In5B2AsSb6 (space group R3m)
functional: PBEsol
remark: without LO-TO splitting
highest zone-center phonon: 569 cm-1

AlFe2Si (space group P4/mmm), -3.6% (100) biaxial strain, out-of-plane dimension fixed
functional: r²SCAN
remark: without LO-TO splitting
highest zone-center phonon: 457 cm-1